La3Zn4In4 in Immm
functional: r2SCAN meta-GGA
shortest Zn–Zn bond length: 2.52 angstrom
minimum Zn–In interatomic distance: 2.69 angstrom
minimum La–Zn interatomic distance: 3.30 angstrom